Computed values

HSE gives F on O's site next to interstitial H in HfO2 (space group Pca21) (charge -1, spin 1/2, on the O site with 3 Hf at a mean 2.10 Å, about C1 symmetry, nucleus: O with 4 Hf at 2.10 to 2.24 Å, 3.93 Å from the atom with the most spin) (remark: this charge is never the stable one; the electron may be partly the host's own) a ¹⁷O hyperfine coupling (A$_{xx}$ + A$_{yy}$ + A$_{zz}$)/3 of -12.4 MHz, an axial component of the ¹⁷O hyperfine tensor, (A∥ − A$_{iso}$)/2 of -3.64 MHz, a ¹⁷O C$_Q$ of -1.43 MHz, a η of 0.36, a Voronoi spin population of the atom of 0.061 electrons and a spin-up minus spin-down s occupation in the atom's PAW sphere of 0.001 electrons.